Computed values

Formula, System, Method, Remark, Initial-state Ga 1s core-level shift (CLS) from the mean Ga binding energy in the defect-free film [eV], Initial-state chemical shift of the Ga 1s XPS binding energy from the same atom's defect-free value [eV]
"InGaZnO₄ (amorphous, quench rate = 270 K/ps)", "Ga atom (bonded to 5 O; 2.61 Å from the defect) at interstitial H (charge +1; as a hydroxyl; nearest metals Ga at 2.5 Å, Ga at 2.6 Å, Ga at 2.7 Å, In at 2.8 Å and Zn at 2.8 Å)", DFT (r2SCAN), "not checked against measurements; a learned potential made the glass; without the cell's charged background, about 0.2 eV higher per unit of positive charge; with the core hole its sign may differ", -0.06, 0.27